* GeP, sheet, two layers, parallel, P over Ge: LDA E_vac − E_VBM 5.23 eV
* SSb2Se2, ultrathin sheet, bilayer, parallel stacking, Se over Se: optB88-vdW E_vac − E_VBM 5.59 eV
* InGaSSe2, sheet: r2SCAN-L (remark: doubtful) E_vac − E_VBM 4.79 eV
* AsGaSiTe, ultrathin sheet: HSE12 (remark: doubtful) E_vac − E_VBM 6.04 eV
* silicon monophosphide (SiP), ultrathin sheet, bilayer, parallel stacking, P over P: HSE06+D3 E_vac − E_VBM 6.19 eV
* boron monoselenide (BSe), ultrathin sheet: rVV10 E_vac − E_VBM 5.73 eV
* CrSCl, sheet, two layers, parallel, Cl over Cl: LAK (remark: doubtful) E_vac − E_VBM 7.21 eV
* magnesium gallium sulfide (Mg2Ga2S5), ultrathin sheet, bilayer, parallel stacking, S over S: HSE06+D3 E_vac − E_VBM 6.09 eV